Simulation summary

When an O atom (bonded to 1 In and 3 Zn; 3.58 Å from the defect) at an O vacancy (charge 0; the missing O was bonded to 2 In and 2 Zn; nearest metals In at 1.7 Å, Zn at 2.1 Å, Zn at 2.4 Å, In at 2.6 Å and Zn at 3.2 Å) in amorphous indium zinc oxide with an atomic In:Zn ratio of 1:2 is calculated with LAK on r²SCAN geometries (remark: such values missed their lab check; a learned potential made the glass; it may ionize in a larger cell), the nuclear quadrupole coupling constant C_Q of ¹⁷O is -2.04 MHz.